Simulation summary

| formula | symmetry | system | method | remark | result |
|---|---|---|---|---|---|
| monoclinic LaZnHfAs3 | P21/m, No. 11 | - | DFT (PBEsol) | - | theoretical band gap 0.0 eV |
| orthorhombic Zr2PdSi2 | Immm, No. 71 | at 4.5 GPa | DFT (PBEsol) | - | electronic density of states near the Fermi level (within about 0.2 eV) 0.609 states/eV per atom |
| Ta3Nb3Pt2 | Pmm2 | - | AM05 | doubtful: it includes the strain energy of another functional's geometry | formation energy per atom -0.4 eV/atom |
| tetragonal HfTa3Nb4 | I41/amd, No. 141 | - | DFT (r2SCAN) | - | electronic density of states near the Fermi level (within about 0.4 eV) 1.397 states/eV per atom; energy relative to the ordered P4/mmm structure -2.780 meV/atom |